Within r2SCAN+rVV10, H2S/a-SiO2 with 4.1 surface OH groups per nm² (coverage 0.69 × 10¹⁴ cm⁻², molecular state) (remark: one small patch, and a learned potential made the glass; the surface is metastable, as it has a lower form) is found to have a deformation energy of the surface of 0.03 eV, a deformation energy of the adsorbate of 0.00 eV, an interaction energy of the deformed adsorbate and surface of -0.53 eV, a nonlocal dispersion term of the adsorption energy of -0.13 eV, a zero-point energy change on adsorption of 0.06 eV and a highest harmonic wavenumber of the adsorbate of 2687 cm-1. Within r2SCAN+rVV10, NH3 adsorbed on fluorinated wurtzite ZnO(0001), with 5.6 bridging F per nm² (coverage 0.92 × 10¹⁴ cm⁻², molecular state) (remark: the slab has an unscreened polarization field; a bond of the surface opens) is found to have a deformation energy of the surface of 0.40 eV, a deformation energy of the adsorbate of 0.01 eV, an interaction energy of the deformed adsorbate and surface of -1.80 eV, a nonlocal dispersion term of the adsorption energy of -0.14 eV, a zero-point energy change on adsorption of 0.12 eV and a highest harmonic wavenumber of the adsorbate of 3549 cm-1. Within r2SCAN+rVV10, GeH4 on bare tetragonal rutile SnO2(110) (coverage 0.78 × 10¹⁴ cm⁻², molecular state) (remark: at best metastable, as a reacted form is lower in r2SCAN+rVV10) is found to have a deformation energy of the surface of 0.08 eV, a deformation energy of the adsorbate of 0.10 eV, an interaction energy of the deformed adsorbate and surface of -0.84 eV, a nonlocal dispersion term of the adsorption energy of -0.21 eV, a zero-point energy change on adsorption of 0.04 eV and a highest harmonic wavenumber of the adsorbate of 2229 cm-1. WCl5 adsorbate on a clean CoSi2(111) substrate ending in a Si/Co/Si trilayer (coverage 0.91 × 10¹⁴ cm⁻², molecular state) was studied in r2SCAN+rVV10 (remark: at best metastable, as a reacted form is lower in r2SCAN+rVV10), where its deformation energy of the surface equals 0.34 eV, its deformation energy of the adsorbate equals 2.62 eV, its interaction energy of the deformed adsorbate and surface equals -5.37 eV, its nonlocal dispersion term of the adsorption energy equals -0.73 eV, its zero-point energy change on adsorption equals 0.02 eV and its highest harmonic wavenumber of the adsorbate equals 439 cm-1. Within r2SCAN+rVV10, H2S adsorbed on Cl-terminated Si(111), with one Cl on each top Si atom (coverage 0.87 × 10¹⁴ cm⁻², molecular state) is found to have a deformation energy of the surface of 0.00 eV, a deformation energy of the adsorbate of 0.00 eV, an interaction energy of the deformed adsorbate and surface of -0.15 eV, a nonlocal dispersion term of the adsorption energy of -0.09 eV, a zero-point energy change on adsorption of 0.03 eV and a highest harmonic wavenumber of the adsorbate of 2705 cm-1. Within r2SCAN+rVV10, OH adsorbed on aminated monoclinic HfO2(001), with 3.8 bridging NH2 and 3.8 bridging OH per nm² (coverage 0.95 × 10¹⁴ cm⁻², molecular state) (remark: the surface is metastable, as it has a lower form) is found to have a deformation energy of the surface of 0.77 eV, a deformation energy of the adsorbate of 0.00 eV, an interaction energy of the deformed adsorbate and surface of -2.37 eV, a nonlocal dispersion term of the adsorption energy of -0.12 eV, a zero-point energy change on adsorption of 0.14 eV and a highest harmonic wavenumber of the adsorbate of 3776 cm-1. HCl on unterminated 4H-SiC(11-20) (coverage 0.93 × 10¹⁴ cm⁻², molecular state) was studied in r2SCAN+rVV10 (remark: at best metastable, as a reacted form is lower in r2SCAN+rVV10), where its deformation energy of the surface equals 0.05 eV, its deformation energy of the adsorbate equals 0.00 eV, its interaction energy of the deformed adsorbate and surface equals -0.56 eV, its nonlocal dispersion term of the adsorption energy equals -0.16 eV, its zero-point energy change on adsorption equals 0.05 eV and its highest harmonic wavenumber of the adsorbate equals 2817 cm-1. N2H4 on TiN(111) terminated by a complete O layer in the following N positions, with H on one third of the O (coverage 1.08 × 10¹⁴ cm⁻², molecular state) was studied in r2SCAN+rVV10 (remark: an idealized termination; at best metastable, as a reacted form is lower in r2SCAN+rVV10), where its deformation energy of the surface equals 0.35 eV, its deformation energy of the adsorbate equals 0.01 eV, its interaction energy of the deformed adsorbate and surface equals -1.25 eV, its nonlocal dispersion term of the adsorption energy equals -0.19 eV, its zero-point energy change on adsorption equals 0.09 eV and its highest harmonic wavenumber of the adsorbate equals 3549 cm-1. Within r2SCAN+rVV10, SiMe2(NMe2)2 adsorbed on bare cubic TaN(100), distorted (coverage 0.65 × 10¹⁴ cm⁻², molecular state) (remark: partly dissociated, with a bond stretched by over 18%; the thin slab distorts; the surface is metastable, as it has a lower form) is found to have a deformation energy of the surface of 0.48 eV, a deformation energy of the adsorbate of 3.85 eV, an interaction energy of the deformed adsorbate and surface of -6.84 eV and a nonlocal dispersion term of the adsorption energy of -0.99 eV. Within r2SCAN+rVV10, O2 adsorbed on fluorinated bixbyite In2O3(111) with 3.4 bridging F per nm² (coverage 0.56 × 10¹⁴ cm⁻², molecular state) is found to have a deformation energy of the surface of 0.00 eV, a deformation energy of the adsorbate of 0.00 eV, an interaction energy of the deformed adsorbate and surface of -0.25 eV, a nonlocal dispersion term of the adsorption energy of -0.13 eV, a zero-point energy change on adsorption of 0.02 eV and a highest harmonic wavenumber of the adsorbate of 1601 cm-1. CoCp2 adsorbed on a free sheet of graphene (coverage 0.77 × 10¹⁴ cm⁻², molecular state) was studied in r2SCAN+rVV10, where its deformation energy of the surface equals 0.00 eV, its deformation energy of the adsorbate equals 0.02 eV, its interaction energy of the deformed adsorbate and surface equals -0.59 eV and its nonlocal dispersion term of the adsorption energy equals -0.35 eV. Within r2SCAN+rVV10, ZrCp(NMe2)3 adsorbed on bare Cu(111) (coverage 0.67 × 10¹⁴ cm⁻², molecular state) is found to have a deformation energy of the surface of 0.64 eV, a deformation energy of the adsorbate of 1.00 eV, an interaction energy of the deformed adsorbate and surface of -3.37 eV and a nonlocal dispersion term of the adsorption energy of -1.21 eV. NH3 adsorbed at the bare (110) facet of InAs (coverage 0.64 × 10¹⁴ cm⁻², molecular state) was studied in r2SCAN+rVV10, where its deformation energy of the surface equals 0.10 eV, its deformation energy of the adsorbate equals 0.00 eV, its interaction energy of the deformed adsorbate and surface equals -1.27 eV, its nonlocal dispersion term of the adsorption energy equals -0.13 eV, its zero-point energy change on adsorption equals 0.10 eV and its highest harmonic wavenumber of the adsorbate equals 3545 cm-1. SiMe2(NMe2)2 adsorbed on a free monolayer of h-BN (coverage 0.74 × 10¹⁴ cm⁻², molecular state) was studied in r2SCAN+rVV10, where its deformation energy of the surface equals 0.01 eV, its deformation energy of the adsorbate equals 0.05 eV, its interaction energy of the deformed adsorbate and surface equals -0.55 eV and its nonlocal dispersion term of the adsorption energy equals -0.38 eV. Within r2SCAN+rVV10, Ti(OiPr)4 adsorbed on Ge(100)-(2×1), with one H on each dimer atom (coverage 0.39 per nm², intact) is found to have a deformation energy of the surface of 0.01 eV, a deformation energy of the adsorbate of 0.02 eV, an interaction energy of the deformed adsorbate and surface of -0.77 eV and a nonlocal dispersion term of the adsorption energy of -0.59 eV. BCl3 adsorbed at the bare (110) facet of RuAl (coverage 1.00 × 10¹⁴ cm⁻², molecular state) was studied in r2SCAN+rVV10 (remark: at best metastable, as a reacted form is lower in r2SCAN+rVV10), where its deformation energy of the surface equals 0.06 eV, its deformation energy of the adsorbate equals 0.01 eV, its interaction energy of the deformed adsorbate and surface equals -0.92 eV, its nonlocal dispersion term of the adsorption energy equals -0.34 eV, its zero-point energy change on adsorption equals 0.02 eV and its highest harmonic wavenumber of the adsorbate equals 968 cm-1.